Calculated properties

compound; system; method; remark; solute binding energy relative to a substitutional site in bulk RhAl, negative if bound [eV]
Ag substituting for Rh at the Σ3 (112)[1-10] symmetric tilt grain boundary in CsCl-type RhAl; substituting on the most compressed Rh site, one solute atom per 0.87 nm²; DFT (r2SCAN); not checked against measurements; -0.28